crystal; space group; case; functional; mean outward displacement of first-shell atoms from the defect site [Å]; greatest distance moved by any host atom [Å]
Ba₂SrWO₆; R3̄; neutral W antisite on the Ba site, 30-atom cell; r²SCAN; -0.250; 0.831